Q: What does r2SCAN+U give for Fe2ScO2(BO3) (#55)?
A: The V/N is 10.5 Å³/atom.

Q: What does r2SCAN meta-GGA give for Y2GaS (#166)?
A: The V/N is 23.3 Å³/atom.